Q: What does rev-vdW-DF2//r²SCAN+rVV10 give for the reaction OH(surface) + HBr(g) → Br(surface) + H2O(g) on hydroxylated m-HfO₂ (001) surface, bridging OH density 7.6 nm⁻², following replacement of 5.7 OH nm⁻² by Br (periodic surface cell, 1.05 nm² in area) (remark: not checked against measurements)?
A: The average reaction energy from zero to this coverage is 0.09 eV and the interval-averaged reaction energy (coverage from 3.8/nm² to the current coverage) is 0.28 eV.

Q: What does HSE06//r²SCAN+rVV10 give for the reaction HCl(g) → HCl(surface, split or whole) on initially bare Si(100), with buckled dimers (p(2×2)), after adsorbing 6.8 HCl per nm² (1.18 nm² cell) (remark: r2SCAN+rVV10 missed its lab check on metals; a rebuilt layer, which a real surface needn't reach)?
A: The average reaction energy from zero to this coverage is -1.71 eV and the interval-averaged reaction energy (coverage from 5.1/nm² to the current coverage) is -0.66 eV.

Q: What does RPBE//r²SCAN+rVV10 give for the reaction HCl(g) → Cl(surface) + 1/2 H2(g) on Cl-covered Al(100) at a coverage of 6.3 Cl atoms/nm², starting from the clean surface (periodic surface cell, 1.27 nm² in area) (remark: r2SCAN+rVV10 missed its lab check; a rebuilt layer, which a real surface needn't reach)?
A: The average reaction energy from zero to this coverage is -1.07 eV.

Q: What does r²SCAN+rVV10 give for the reaction OH(surface) + HCl(g) → Cl(surface) + H2O(g) on rearranged form of amorphous SiO2 with OH, after replacing 0.7 OH per nm² by Cl (1.45 nm² cell) (remark: not checked against measurements; one patch of a glass that a learned potential made)?
A: The average reaction energy from zero to this coverage is 0.20 eV.